First-principles data

Calculations on a neutral N vacancy in La3AgN [Cmcm] with r²SCAN yield a change in total cell magnetization due to one vacancy of 0.36 μ_B.
With r²SCAN, we obtain for the (010) triclinic La$_{27}$CrIr$_{17}$ surface [P1, triclinic] a surface energy per unit area of 0.82 J/m2.
With DD-RSH-CAM with spin-orbit coupling, we obtain for monoclinic Rb$_{2}$InGe$_{4}$As$_{7}$ [Cm, monoclinic] a calculated lowest direct band-to-band transition energy minus band gap in DD-RSH-CAM of 0.05 eV.
Calculations on monoclinic La$_{2}$Zr$_{3}$O$_{9}$ [C2/m, monoclinic] with r2SCAN+rVV10 yield a magnetization M of 0.00 Bohr magnetons per atom.